According to r2SCAN + T-matrix and Boltzmann transport, Ni on the Si site in 4H-silicon carbide (4H polytype, hexagonal (h) Si site, charge -2, 2 unpaired electrons, no free-carrier scattering, 1e20 defects/cm³) (remark: this method missed its lab check on dopants that give free carriers; the defect's scattering is probably a little low; leaves out scattering by the defect's spin or reorientation) has an average phonon-defect relaxation rate 1/τ at 2 THz, force-constant change only of 0.52 ns⁻¹, an average phonon-defect relaxation rate 1/τ at 3 THz, force-constant change only of 3.0 ns⁻¹, an average phonon-defect relaxation rate 1/τ at 4 THz, force-constant change only of 13 ns⁻¹, an average phonon-defect relaxation rate 1/τ at 6 THz, force-constant change only of 150 ns⁻¹, an average phonon-defect relaxation rate 1/τ at 8 THz, force-constant change only of 150 ns⁻¹ and an average phonon-defect relaxation rate 1/τ at 12 THz, force-constant change only of 92 ns⁻¹.
According to r2SCAN + T-matrix and Boltzmann transport, interstitial P in zinc blende boron arsenide (charge +1, no free-carrier scattering, 1e20 defects/cm³) (remark: this method missed its lab check on dopants that give free carriers) has an average phonon-defect relaxation rate 1/τ at 1.5 THz, force-constant change only of 19 ns⁻¹, an average phonon-defect relaxation rate 1/τ at 2 THz, force-constant change only of 190 ns⁻¹, an average phonon-defect relaxation rate 1/τ at 3 THz, force-constant change only of 77 ns⁻¹, an average phonon-defect relaxation rate 1/τ at 4 THz, force-constant change only of 83 ns⁻¹, an average phonon-defect relaxation rate 1/τ at 6 THz, force-constant change only of 79 ns⁻¹ and an average phonon-defect relaxation rate 1/τ at 8 THz, force-constant change only of 76 ns⁻¹.
According to HSE06 (partly with r2SCAN force constants) + T-matrix and Boltzmann transport, Cr on the In site in ZnInGaO4 (indium gallium zinc oxide) in R3m (ordered model, neutral, 3 unpaired electrons, 1e20 defects/cm³) (remark: the same calculation in r2SCAN missed its lab check; leaves out scattering by the defect's spin or reorientation; the real, disordered material conducts heat much less well) has an average phonon-defect relaxation rate 1/τ at 1 THz, force-constant change only of 0.033 ns⁻¹ and an average phonon-defect relaxation rate 1/τ at 1.5 THz, force-constant change only of 0.17 ns⁻¹.
According to r2SCAN + T-matrix and Boltzmann transport, Al on Zn's site in ZnTe in F-43m (charge +1, no free-carrier scattering, 1e20 defects/cm³) (remark: this method missed its lab check on dopants that give free carriers; the defect's scattering is probably a little low) has an average phonon-defect relaxation rate 1/τ at 0.5 THz, force-constant change only of 0.014 ns⁻¹, an average phonon-defect relaxation rate 1/τ at 1 THz, force-constant change only of 0.31 ns⁻¹, an average phonon-defect relaxation rate 1/τ at 1.5 THz, force-constant change only of 4.5 ns⁻¹ and an average phonon-defect relaxation rate 1/τ at 2 THz, force-constant change only of 12 ns⁻¹.
At the HSE06 (partly with r2SCAN force constants) + T-matrix and Boltzmann transport level, Sb on the Zr site in monoclinic zirconia in P21/c (charge +1, no free-carrier scattering, 1e20 defects/cm³) (remark: the same calculation in r2SCAN missed its lab check on dopants that give free carriers; the defect's scattering is probably a little low; the host's anharmonic force constants fit less well than usual) shows an average phonon-defect relaxation rate 1/τ at 1.5 THz, force-constant change only of 1.8 ns⁻¹, an average phonon-defect relaxation rate 1/τ at 2 THz, force-constant change only of 6.9 ns⁻¹, an average phonon-defect relaxation rate 1/τ at 3 THz, force-constant change only of 60 ns⁻¹, an average phonon-defect relaxation rate 1/τ at 4 THz, force-constant change only of 58 ns⁻¹ and an average phonon-defect relaxation rate 1/τ at 6 THz, force-constant change only of 68 ns⁻¹.
According to PBEsol (partly with r2SCAN force constants) + T-matrix and Boltzmann transport, Er on the Hf site in monoclinic hafnium oxide (charge -1, no free-carrier scattering, 1e20 defects/cm³) (remark: the same calculation in r2SCAN missed its lab check on dopants that give free carriers; the defect's scattering is probably a little low; the host's anharmonic force constants fit less well than usual) has an average phonon-defect relaxation rate 1/τ at 1.5 THz, force-constant change only of 0.51 ns⁻¹, an average phonon-defect relaxation rate 1/τ at 2 THz, force-constant change only of 1.6 ns⁻¹, an average phonon-defect relaxation rate 1/τ at 3 THz, force-constant change only of 6.8 ns⁻¹, an average phonon-defect relaxation rate 1/τ at 4 THz, force-constant change only of 15 ns⁻¹, an average phonon-defect relaxation rate 1/τ at 6 THz, force-constant change only of 24 ns⁻¹ and an average phonon-defect relaxation rate 1/τ at 8 THz, force-constant change only of 40 ns⁻¹.
According to r2SCAN + T-matrix and Boltzmann transport, Cu on B's site in BN in F-43m (charge -1, 1 unpaired electron, no free-carrier scattering, 1e20 defects/cm³) (remark: this method missed its lab check on dopants that give free carriers; the defect's scattering is probably a little low; leaves out scattering by the defect's spin or reorientation; rough, as its electronic state depends on the k-points; the force constants are rough) has an average phonon-defect relaxation rate 1/τ at 3 THz, force-constant change only of 0.42 ns⁻¹, an average phonon-defect relaxation rate 1/τ at 4 THz, force-constant change only of 1.5 ns⁻¹, an average phonon-defect relaxation rate 1/τ at 6 THz, force-constant change only of 10 ns⁻¹, an average phonon-defect relaxation rate 1/τ at 8 THz, force-constant change only of 69 ns⁻¹, an average phonon-defect relaxation rate 1/τ at 12 THz, force-constant change only of 240 ns⁻¹ and an average phonon-defect relaxation rate 1/τ at 16 THz, force-constant change only of 140 ns⁻¹.
At the r2SCAN + T-matrix and Boltzmann transport level, vanadium on the Ga site in monoclinic gallium oxide (octahedral Ga site, charge +2, no free-carrier scattering, 1e20 defects/cm³) (remark: this method missed its lab check on dopants that give free carriers; the defect's scattering is probably a little low; the change in the bonds probably reaches beyond the atoms calculated; the longest shear waves are probably too slow) shows an average phonon-defect relaxation rate 1/τ at 1 THz, force-constant change only of 0.86 ns⁻¹.
At the PBEsol (partly with r2SCAN force constants) + T-matrix and Boltzmann transport level, interstitial B in wurtzite beryllium oxide (charge +3, no free-carrier scattering, 1e20 defects/cm³) (remark: the same calculation in r2SCAN missed its lab check on dopants that give free carriers; the defect's scattering is probably a little low) shows an average phonon-defect relaxation rate 1/τ at 3 THz, force-constant change only of 0.78 ns⁻¹, an average phonon-defect relaxation rate 1/τ at 4 THz, force-constant change only of 4.0 ns⁻¹, an average phonon-defect relaxation rate 1/τ at 6 THz, force-constant change only of 100 ns⁻¹, an average phonon-defect relaxation rate 1/τ at 8 THz, force-constant change only of 83 ns⁻¹, an average phonon-defect relaxation rate 1/τ at 12 THz, force-constant change only of 180 ns⁻¹ and an average phonon-defect relaxation rate 1/τ at 16 THz, force-constant change only of 240 ns⁻¹.